Simulation summary

With LC-ωPBE-D3(BJ)/SMD//B3LYP-D4, we obtain for H₃O⁺-assisted hydrolysis of Si(OH)₃–OSiH₃ (a cluster mimicking SiO₂) at the Si–O bond in water (4 additional explicit water molecules, 1 M etchant, associative mechanism) (remark: this method missed its lab check; in ωB97M-V/SMD it lies below a neighboring minimum, so is no barrier from that side; probably too high, as the hydronium must stay beside the bond) a Gibbs free energy of the first transition state (Si-O bond formation) relative to the separated reactants at 25 °C of 66.6 kJ mol⁻¹ and a relative free energy of the second transition structure (H transfer) at 25 °C, with the sum of the isolated reactants set to zero of 80.1 kJ mol⁻¹.
Calculations on the Si–O bond-breaking reaction of HF with the aluminum silicate cluster Si(OH)₃-OAl(OH)₂(H₂O) in water (3 additional explicit water molecules, 1 M etchant, associative mechanism) with ωB97M-V/C-PCM//B3LYP-D4 (remark: this method missed its lab check; includes the metal's uptake of water; the metal may hold too few waters; forms with a further bridge, which can be much lower, were left out) yield a Gibbs free energy of the first transition state (Si-F bond formation) relative to the separated reactants at 25 °C of 21.5 kJ mol⁻¹ and a free energy of intermediate 1 (adduct) at 25 °C with respect to the separated reactants of 17.1 kJ mol⁻¹.
With ωB97M-V/SMD//B3LYP-D4, we obtain for Ge-Ge bond cleavage in GeH(OH)₂-GeH₃ (a cluster model of germanium) by NH₂O⁻ in aqueous solution (3 additional explicit water molecules, 1 M etchant, associative mechanism) (remark: this method missed its lab check; no saddle was found, so a constrained structure stands in for it) a Gibbs free energy of the first transition state (Ge-O bond formation) relative to the separated reactants at 25 °C of 21.9 kJ mol⁻¹.
Calculations on the aqueous cleavage of the Ge-O bond of Ge(GeH3)3-OGeH3 (a cluster model of germanium's native oxide) by HF2⁻ (3 further explicit waters, etchant at 1 mol/L, associative path) with PBE0-D3(BJ)/SMD//B3LYP-D4 (remark: this method missed its lab check; no saddle was found, so a constrained structure stands in for it) yield a Gibbs free energy of the first transition state (Ge-F bond formation) relative to the separated reactants at 25 °C of 61.8 kJ mol⁻¹.
Calculations on H₃PO₄-assisted hydrolysis of the Si-O bond of Si(CH₂CH₂CF₃)(OH)₂-OSiH₃ in water (cluster model of a low-k film or silane monolayer) (3 additional explicit water molecules, 1 M etchant, associative mechanism) with ωB97M-V/C-PCM//B3LYP-D4 (remark: this method missed its lab check; in ωB97M-V/SMD it lies below a neighboring minimum, so is no barrier from that side) yield a Gibbs free energy of the first transition state (Si-O bond formation) relative to the separated reactants at 25 °C of 75.2 kJ mol⁻¹ and a relative free energy of the second transition structure (H transfer) at 25 °C, with the sum of the isolated reactants set to zero of 91.7 kJ mol⁻¹.
With ωB97M-V/C-PCM//B3LYP-D4, we obtain for the splitting of Ga(OH)₂(H₂O)-NHGa(OH)₂(H₂O) (model cluster for GaN) at its Ga–N bond by the HF₂⁻ anion together with the NH₄⁺ cation in aqueous medium (with 3 extra waters treated explicitly, 1 mol L⁻¹ preassembled etchant, metal first coordinates the incoming group) (remark: this method missed its lab check; includes the metal's uptake of water; the metal may hold too few waters; forms with a further bridge, which can be much lower, were left out) a Gibbs free energy of the first transition state (Ga-F bond formation) relative to the separated reactants at 25 °C of 0.1 kJ mol⁻¹.
With PBE0-D3(BJ)/SMD//B3LYP-D4, we obtain for Si(SiH₃)₂F-SiH₃ + HF + H₃O⁺ (aqueous Si–Si cleavage, Si cluster model) (with 3 extra water molecules treated explicitly, 1 mol L⁻¹ preassembled etchant, via an associative pathway) (remark: this method missed its lab check; in ωB97M-V/SMD it lies below a neighboring minimum, so is no barrier from that side) a Gibbs free energy of the first transition state (Si-F bond formation and 2 H transfers) relative to the separated reactants at 25 °C of 63.3 kJ mol⁻¹.
Calculations on the aqueous oxidation of the Si-Si bond of SiH2(NH2)-SiH3 (a cluster model of silicon-rich nitride) by H2O2 (multistep oxidation in 1 M etchant with 3 extra explicit solvent waters) with r2SCAN-D4/SMD//B3LYP-D4 (remark: this method missed its lab check; no saddle was found, so a constrained structure stands in for it) yield a Gibbs free energy of the first transition state (Si-O bond formation) relative to the separated reactants at 25 °C of 49.7 kJ mol⁻¹.
With ωB97M-V/C-PCM//B3LYP-D4, we obtain for Al–O bond cleavage by Cl⁻ in the aluminum silicate cluster model Al(OH)₂(H₂O)-OSi(OH)₃ in aqueous solution (3 extra explicit H2O, [etchant] = 1 M, incoming ligand coordinates to the metal first) (remark: this method missed its lab check; includes the metal's uptake of water; the metal may hold too few waters; forms with a further bridge, which can be much lower, were left out) a Gibbs free energy of the first transition state (Al-Cl bond formation and H transfer) relative to the separated reactants at 25 °C of 18.9 kJ mol⁻¹.
Calculations on the aqueous cleavage of the Ge-O bond of GeH(SiH3)2-OH (a cluster model of SiGe) by water (3 further explicit waters, in pure water, associative path) with LC-ωPBE-D3(BJ)/SMD//B3LYP-D4 (remark: this method missed its lab check; in ωB97M-V/SMD it lies below a neighboring minimum, so is no barrier from that side) yield a Gibbs free energy of the first transition state (Ge-O bond formation and 2 H transfers) relative to the separated reactants at 25 °C of 98.9 kJ mol⁻¹ and a free energy at 25 °C of the transition state TS2 for Ge–O cleavage with 2-fold H transfer relative to the reactants at infinite separation of 98.6 kJ mol⁻¹.
With LC-ωPBE-D3(BJ)/SMD//B3LYP-D4, we obtain for the aqueous oxidation of the Si-Si bond of SiF3-SiH(SiH3)2 (a cluster model of silicon) by HO2⁻ (3 further explicit waters, etchant at 1 mol/L, multistep oxidation) (remark: this method missed its lab check; no saddle was found, so a constrained structure stands in for it) a Gibbs free energy of the first transition state (Si-O bond formation) relative to the separated reactants at 25 °C of 24.3 kJ mol⁻¹.
Calculations on Si-Ge bond breaking by HF(aq) in SiGe modeled as a Si(GeH₃)(SiH₃)(OH)-GeH₃ cluster (3 additional explicit water molecules, 1 M etchant, associative mechanism) with ωB97M-V/C-PCM//B3LYP-D4 (remark: this method missed its lab check; in ωB97M-V/SMD it lies below a neighboring minimum, so is no barrier from that side) yield a Gibbs free energy of the first transition state (Si-F bond formation and 2 H transfers) relative to the separated reactants at 25 °C of 67.0 kJ mol⁻¹.
With ωB97M-V/C-PCM//B3LYP-D4, we obtain for the aqueous cleavage of the Ga-N bond of Ga(OH)2(H2O)-NHGa(OH)2(H2O) (a cluster model of GaN) by H2PO4⁻ (3 further explicit waters, etchant at 1 mol/L, a path on which the metal first binds the new group) (remark: this method missed its lab check; includes the metal's uptake of water; the metal may hold too few waters; forms with a further bridge, which can be much lower, were left out) a Gibbs free energy of the first transition state (Ga-O bond formation) relative to the separated reactants at 25 °C of -13.5 kJ mol⁻¹.
Calculations on the aqueous-phase Si-Si bond-breaking reaction of HF with SiF₃-Si(SiH₃)(GeH₃)₂ (a model compound for SiGe) (3 additional explicit water molecules, 1 M etchant, associative mechanism) with r2SCAN-D4/SMD//B3LYP-D4 (remark: this method missed its lab check; in ωB97M-V/SMD it lies below a neighboring minimum, so is no barrier from that side) yield a Gibbs free energy of the first transition state (Si-F bond formation and H transfer) relative to the separated reactants at 25 °C of 25.9 kJ mol⁻¹.
With r2SCAN-D4/SMD//B3LYP-D4, we obtain for the oxidation by H₂O₂ in water of the Si-C bond of Si(OH)₂F-CH₂SiH₃, a molecular model of SiC or SiCO (multistep oxidation in 1 M etchant with 3 extra explicit solvent waters) (remark: this method missed its lab check; in ωB97M-V/SMD it lies below a neighboring minimum, so is no barrier from that side) a Gibbs free energy of the first transition state (Si-O bond formation and H transfer) relative to the separated reactants at 25 °C of 46.0 kJ mol⁻¹.
Calculations on NH₂O⁻ attack on the Si–H bond of SiH-H at an edge site of a 10-atom Si cage cluster terminated with H as on Si(100), in aqueous solution (3 additional explicit water molecules, 1 M etchant, associative mechanism) with ωB97M-V/SMD//B3LYP-D4 (remark: this method missed its lab check; in ωB97M-V/SMD it lies below a neighboring minimum, so is no barrier from that side) yield a Gibbs free energy of the first transition state (Si-O bond formation) relative to the separated reactants at 25 °C of 22.2 kJ mol⁻¹.